When rock salt PbSe [Fm-3m] (-2% uniaxial strain along [111]) is calculated with HSE06@PBE, the calculated minimum vertical band gap is 0.725 eV. Measurements on unstrained PbSe (rocksalt, Fm-3m) find a smallest direct gap of 0.29 eV (300 K).

When InAlN2 [P3m1] (+2.25% uniaxial strain along [1-100]) is calculated with GW (G0W0 from PBE), the calculated minimum vertical band gap is 1.749 eV. When Al0.5In0.5N (alloy, wurtzite, P63mc) is measured, the optical gap is 2.56 eV (film, sputtered on sapphire, degenerate n-type 10^20-10^21 cm-3, Burstein-Moss shifted).

We ran DFT-LDA on In1 S3 Se3 Y3 [R3m] and found that its calculated minimum vertical band gap is 1.667 eV.

We ran HSE06@PBE on Ge1 O6 Si2 [C222] (+3% uniaxial strain along [010]) and found that its calculated minimum vertical band gap is 6.369 eV.

When rock salt BaS (+1.5% biaxial strain in the (001) plane) is calculated with HSE06@PBE, the calculated minimum vertical band gap is 3.197 eV. Experimentally, unstrained BaS (NaCl structure, Fm-3m) has a smallest direct gap of 3.94 eV (2 K, at X).

We ran GGA-PBE on KBr [Pm-3m] and found that its calculated minimum vertical band gap is 4.152 eV. Experiment gives KBr (Fm-3m) a band gap of 7.4 eV.

When Cd1 Hg1 Te2 [P3m1] is calculated with HSE06 hybrid DFT, the calculated minimum vertical band gap is 0.466 eV.

When O6 Ti1 Zn2 Zr1 [R3] is calculated with GGA-PBEsol, the calculated minimum vertical band gap is 2.800 eV.

We ran DFT-LDA on As1 B3 N1 P1 [P3m1] and found that its calculated minimum vertical band gap is 0.373 eV.

When Ga1 In1 P1 Sb1 [P3m1] is calculated with r2SCANh, the calculated minimum vertical band gap is 0.781 eV.

We ran PW91 on Bi1 Cl2 La1 Se2 [P4mm] and found that its calculated minimum vertical band gap is 1.309 eV.

We ran HSE06@PBE on F4 Hf2 S1 Se1 [P4/mmm] (+5.4% shear strain between [001] and [110]) and found that its calculated minimum vertical band gap is 2.273 eV.

We ran r2SCAN+rVV10 on BiSbSeTe2 [Cm] (+4.5% biaxial strain in the (001) plane, other dimensions held) and found that its calculated minimum vertical band gap is 0.579 eV.

We ran GW (G0W0 from PBE) on wurtzite GaN [P63mc] (+1.2% biaxial strain in the (11-20) plane) and found that its calculated minimum vertical band gap is 2.579 eV. In the lab, unstrained GaN (2H, P63mc) shows a band gap of 3.4 eV.

We ran DFT-LDA on a freestanding sheet of Pt1 S4 Sn1 (+3% uniaxial strain along a shortest lattice vector) and found that its calculated minimum vertical band gap is 1.540 eV.

We ran HSE06 hybrid DFT on I3 P1 [R-3] (-0.5% uniaxial strain along [1-100]) and found that its calculated minimum vertical band gap is 2.866 eV.